Calculated properties

[RPBE] W substituting for Ti at the coherent interface of C54 TiSi2(001) with O-terminated α-quartz SiO2(0001), one solute atom per 0.59 nm², matched at 1:1 surface cells, rotated by 0.1°, SiO2 strained by -2.9% and -3.4%, with a the shortest axis and c the longest (remark: not checked against measurements; an idealized interface, with no sites tried inside the SiO2): segregation energy from a substitutional site in bulk TiSi2 (negative if bound) (most stable site) = 0.16 eV
[transition-state theory on r2SCAN+rVV10] Si_1 on Mo(211) (remark: this method missed its lab check on barriers; the slab's magnetism may be an artefact): rate per path of hopping in the second easiest direction (25 °C) = 2.7e-21 s⁻¹, rate per path of hopping in the second easiest direction (100 °C) = 1.3e-14 s⁻¹, rate per path of hopping in the second easiest direction (250 °C) = 5.4e-07 s⁻¹, rate per path of hopping in the second easiest direction (400 °C) = 0.0090 s⁻¹
[RPBE] orthorhombic HfAl (Cmcm), carbon–vacancy complex (Cᵢ–V_Al), in a hole beside the vacant site (remark: not checked against measurements): formation energy relative to that of off-center C on Al's site = -0.36 eV
[PBEsol on HSE06 geometries] θ-Al2O3 (C2/m), Hf on Al's site next to a vacancy of Al, charge -1, spin 1/2, on the Al site with 4 O at a mean 1.77 Å and the Al site with 6 O at a mean 1.93 Å, about Cs symmetry, nucleus: Al with 4 O at 1.75 to 1.79 Å, 4.33 Å from the atom with the most spin, mean of 2 alike (remark: the isotropic part lacks core polarization): isotropic ²⁷Al hyperfine coupling a = 1.21 MHz, axial ²⁷Al hyperfine coupling b (A∥ = a + 2b) = 0.35 MHz
[HSE06] baddeleyite-type HfO₂, silicon–tungsten complex (Si_Hf–W_Hf), charge -2, spin 1, about C1 symmetry, nucleus: W with 6 O at 2.02 to 2.24 Å, part of the defect and with the most spin (remark: may be spin-contaminated): net spin on the atom (in its Voronoi cell) = 2.267 electrons, net s spin on the atom (in its PAW sphere) = 0.107 electrons, net p spin on the atom (in its PAW sphere) = 0.005 electrons, net d spin on the atom (in its PAW sphere) = 2.114 electrons, net f spin on the atom (in its PAW sphere) = 0.002 electrons
[RPBE//rev-vdW-DF2] HCHO* → CH₂* + O* on Ru(0001) at a DMPD precoverage of 1.3 nm⁻², 1.59 nm² cell, dmpd: 2,4-dimethylpentadienyl (remark: the clean surface's cell may differ in width): energy of the transition state less that on the clean surface, both relative to the gas = 0.21 eV
[DLPNO-CCSD(T)/CBS//B3LYP-D4 plus ωB97M-V/SMD solvation] the aqueous reaction Si(NH2)(OSiH3)2(NHSiH3) + H2O2 → SiH3(NH2) + Si(NH2)(OOH)(OSiH3)2, undissociated molecules at 1 mol/L in pure water, no explicit solvent (remark: checked against only a few measurements): Gibbs energy of reaction at 25 °C = -15.1 kJ/mol
[optB88-vdW//rev-vdW-DF2] reaction Ti(N(CH3)2)3(Cp)* → Ti(N(CH3)2)3* + (Cp)* on Si-terminated C54-TiSi2(111) precovered with 17.6 Ti per nm², A = 1.82 nm² (remark: the same calculation in rev-vdW-DF2 missed its lab check on clean surfaces' barriers; the program warned about an electronic state; an adsorbed state may be short-lived): activation barrier from the adsorbed reactant = 0.04 eV
[rev-vdW-DF2//r2SCAN+rVV10] LiF(100), ligand transfer F* + In(CH3)3 → CH3* + InF(CH3)2, which hands CH3 to a top Li atom (originally bonded to 5 F), 1.18 nm² cell (remark: r2SCAN+rVV10 missed its lab check on barriers; no saddle was found; the ligand ends on another atom): activation barrier (from the adsorbed state) = 2.80 eV
[GGA-PBEsol] P_Si at the (114)[1-10] symmetric tilt grain boundary in C11b MoSi₂, Γ = 1/0.81 atoms/nm² (remark: not checked against measurements): segregation energy from a substitutional site in bulk MoSi2 (negative if bound) (most stable site) = -0.33 eV
[optB88-vdW//rev-vdW-DF2] surface step Co(CH₂CHCH₂)(CO)₃(ads) → Co(CH₂CHCH₂)(CO)₂(ads) + CO(ads) on Co/Si-terminated CoSi(100) with a preadsorbed CH₃ coverage of 5.1 nm⁻², A = 1.56 nm² (remark: the same calculation in rev-vdW-DF2 missed its lab check on clean surfaces' barriers; the clean surface's value is doubtful): energy of the transition state less that on the clean surface, both relative to the gas = 0.67 eV
[ωB97M-V//ωB97X-D3(BJ)] gas-phase ion-pair formation e⁻ + LaH(OEt)2 → La(OEt)2⁺ + H⁻ + e⁻ (remark: not checked against measurements): thermochemical threshold energy at 0 K = 6.79 eV